First-principles data

- C10H12N4O5S in P1: DFT-LDA (remark: doubtful: it includes the strain energy of another functional's geometry) heat of formation -0.54 eV per atom
- ZrPtS4 in #13: DFT-LDA (remark: doubtful: it includes the strain energy of another functional's geometry) total-energy difference E − E(ordered P2/m) -13.41 meV per atom